{"compound": "VPd₂Ag", "space_group": "P4/mmm", "method": "OFR2", "density of states within about 0.2 eV of the Fermi energy [states/eV per atom]": 0.941, "mean magnitude of the group velocity on the Fermi surface [10⁵ m/s]": 3.327}